| Compound | System | Functional | Remark | Co-C bond length in the transition state (breaking bond) [Å] | Magnitude of the imaginary vibrational wavenumber at the saddle point, slab kept rigid [cm-1] | Transition-state net Bader charge of the adsorbate [e] | E<sub>ZPE</sub>(TS) − E<sub>ZPE</sub>(IS) [eV] |
|---|---|---|---|---|---|---|---|
| Co(CO)<sub>3</sub>(NO)* → Co(CO)<sub>2</sub>(NO)* + CO* on the (100) face of CoSi, Co/Si-terminated, with 5.1 CH<sub>3</sub> nm⁻² preadsorbed | 1.17 nm² cell | rev-vdW-DF2 | the barrier may be too high, as the path starts above the reactants' lowest state; the layer rearranges into a higher form than its reference, and a lower one may exist | 2.23 | 85 | -1.81 | -0.03 |